1. Sn2Ge3SeTe4 (space group R3m), (11-20) surface, 6.5 Å film: r2SCAN meta-GGA (remark: doubtful: the cell's symmetry or starting geometry may have kept it from a lower structure) EA 4.23 eV